Crystal & Symmetry & System & Functional & Remark & Result & experimental value \\
\hline
MgCd2ZnO4 (magnesium cadmium zinc oxide) & Amm2, No. 38 & - & MACE-MPA-0 (machine-learned potential) & - & bulk modulus B0 103 GPa & - \\
HfVN2 & P4/mmm & -1.2% uniaxial strain along [100] & DFT (r2SCAN) & not the ground state & density of electronic states g(E) within roughly 0.2 eV on either side of the Fermi level 0.329 states/eV per atom; mean carrier speed at the Fermi energy 4.935 10⁵ m/s; spin polarisation in the vicinity of the Fermi level 41.17 %; largest local spin magnetic moment μ_spin 1.863 μ_B & - \\
HgCdSeTe & P3m1, No. 156 & (0001) plane strained biaxially by -3% & PBE+SOC & - & E_strained − E_unstrained 13.38 meV atom⁻¹; average of the two in-plane principal stresses (tension taken as positive) -2.188 GPa & - \\
Zn4SSeTe2 & P3m1, No. 156 & - & PET-OMat-S (machine-learned potential) & - & formation energy -0.6 eV per atom & - \\
intermetallic InAlBi2 & P3m1, No. 156 & - & DFT (PBEsol) & - & formation energy 0.1 eV per atom & - \\
Si7C & Amm2 & -3.6% biaxial strain in the (001) plane & GFN1-xTB (tight binding) & - & volume per atom 18 Å³ per atom & - \\
delta-SnAu & - & shear strain of +3% between the [0001] and [11-20] directions & optB86b-vdW & - & density of electronic states g(E) within roughly 0.2 eV on either side of the Fermi level 0.332 states/eV per atom; mean carrier speed at the Fermi energy 11.27 10⁵ m/s; E_strained − E_unstrained 1.598 meV atom⁻¹; shear stress τ 0.768 GPa & - \\
W2Se3Te & - & 2D sheet, uniaxial ΔL/L0 = -3% along the in-plane direction orthogonal to a shortest lattice vector & HSE06@PBE & doubtful & ionization potential (IP) 5.3 eV & - \\
PdCuNiSn & F-43m & at 5 GPa & DFT (PBE) & - & volume per atom 14 Å³ per atom & - \\
ZrOS & P213 & - & DFT (PBEsol) & - & lattice constant a 5.680 angstrom; density ρ 5.049 g/cc; mean nearest-neighbour distance 2.242 angstrom; shortest O–X distance (X in the first shell) 2.073 angstrom; maximum distance from O to its first-shell neighbors 2.073 angstrom & a = 5.7 Å (cubic), density 4.87 g/cm³ (cubic) \\
Zn3Be3S4Se2 & Cm, No. 8 & uniaxial strain ∥ [001]: +1% & DFT (PBE) & - & effective mass of electrons 0.22 m_0 & - \\
Cu2InScO4 & P-3m1 & - & DFT (PBEsol) & - & calculated band gap 0.7 eV & - \\
Co2TaNbO8 (cobalt tantalum niobium oxide) & C2/m, No. 12 & - & PBE+U & - & net magnetization 0.0 μ_B/atom & - \\
MgCdS2 & R-3m & -0.75% biaxial strain in the (0001) plane & DFT (PBE) & without LO-TO splitting & maximum zone-center phonon frequency (no LO-TO splitting) 276 cm⁻¹ & - \\
TaK2SbO6 & Fm-3m, No. 225 & - & PET-OMAD-S (machine-learned potential) & - & polycrystalline longitudinal elastic wave velocity vl 7.213 km s⁻¹; speed of sound (shear waves, polycrystal) 4.277 km s⁻¹; Debye temperature from elastic wave velocities 605.8 K & - \\
ZrHfGeSiO8 & I-4, No. 82 & - & DFT (PBEsol) & - & calculated band gap 4.3 eV & - \\